{"compound": "monoclinic Mn2STe", "space_group": "Cm, #8", "method": "PBEsol", "ΔEf [eV per atom]": -0.3}
{"compound": "rhombohedral AlGaPSb", "space_group": "R3m, #160", "method": "PBEsol", "ΔEf [eV per atom]": -0.2}
{"compound": "orthorhombic SiO2", "space_group": "Ima2, #46", "method": "rSCAN", "ΔEf [eV per atom]": -3.1, "expt.": "SiO2 (amorphous): formation enthalpy -903.49 kJ/mol (298.15 K)"}
{"compound": "Zn3SSeTe", "space_group": "P3m1", "method": "PBEsol", "ΔEf [eV per atom]": -0.6}
{"compound": "orthorhombic NiFe2B3", "space_group": "Cmcm, #63", "method": "r2SCAN", "remark": "doubtful: it includes the strain energy of another functional's geometry", "ΔEf [eV per atom]": -0.2}
{"compound": "tetragonal Ti2CTe2", "space_group": "I4/mmm, #139", "method": "PBE", "remark": "doubtful: it includes the strain energy of another functional's geometry", "ΔEf [eV per atom]": -0.5}
{"compound": "orthorhombic NbScBa2O6", "space_group": "Pmm2, #25", "method": "PBEsol", "ΔEf [eV per atom]": -3.2}
{"compound": "trigonal Ga3NPAs", "space_group": "P3m1, #156", "method": "PBEsol", "ΔEf [eV per atom]": -0.2}
{"compound": "cubic CSiO4", "space_group": "F-43m, #216", "method": "PBE", "ΔEf [eV per atom]": -1.7}
{"compound": "monoclinic ZrHfS4", "space_group": "P21/m, #11", "method": "PBEsol", "ΔEf [eV per atom]": -1.6}
{"compound": "TiWSi", "space_group": "P-62m", "method": "RPBE", "ΔEf [eV per atom]": -0.5}
{"compound": "trigonal HgCdMgTe3", "space_group": "P3m1, #156", "method": "PET-OMAD-S (machine-learned potential)", "ΔEf [eV per atom]": -0.4}
{"compound": "tetragonal Al2RhCo", "space_group": "P4/mmm, #123", "method": "PET-OMat-S (machine-learned potential)", "ΔEf [eV per atom]": -0.8}
{"compound": "Pt6Si2Ge", "space_group": "P-6", "method": "MS2", "remark": "doubtful: it includes the strain energy of another functional's geometry", "ΔEf [eV per atom]": -0.5}
{"compound": "hexagonal Ru3ThSi2", "space_group": "P6/mmm, #191", "method": "PBEsol", "ΔEf [eV per atom]": -0.8}
{"compound": "Bi2TiAlO6", "space_group": "Fm-3m", "method": "PBEsol", "ΔEf [eV per atom]": -2.1}
{"compound": "In2GaSb2P", "space_group": "Imm2", "method": "WC", "ΔEf [eV per atom]": -0.1}
{"compound": "tetragonal Al4YN5", "space_group": "I4/m, #87", "method": "PET-OMAD-S (machine-learned potential)", "ΔEf [eV per atom]": -1.3}
{"compound": "orthorhombic PdCoSi2", "space_group": "Pmc21, #26", "method": "PET-OMat-S (machine-learned potential)", "ΔEf [eV per atom]": -0.5}
{"compound": "trigonal TiHf2C3", "space_group": "P-3m1, #164", "method": "revPBE", "remark": "doubtful: it includes the strain energy of another functional's geometry", "ΔEf [eV per atom]": -0.9}
{"compound": "monoclinic Sn3SiO8", "space_group": "P2/m, #10", "method": "SevenNet-l3i5 (machine-learned potential)", "ΔEf [eV per atom]": -1.8}
{"compound": "orthorhombic TiZrGe2", "space_group": "Pmmn, #59", "method": "RPBE", "ΔEf [eV per atom]": -0.5}
{"compound": "NbTaGe2", "space_group": "Pmm2", "method": "PBEsol", "ΔEf [eV per atom]": -0.3}
{"compound": "tetragonal TaInLaKO6", "space_group": "P4mm, #99", "method": "PBEsol", "ΔEf [eV per atom]": -2.6}